Computed values

A (110) slab of rocksalt TiC (9.2 Å slab) was studied in PBE, where its surface energy equals 3.61 J/m2. Experiment gives TiC (Fm-3m) a mean surface energy of 1.19 J/m² (face).

Within rev-vdW-DF2, a sheet of Sn2Ge6S3Se5 (space group Pm) (1 layer) is found to have a calculated band gap of 1.06 eV.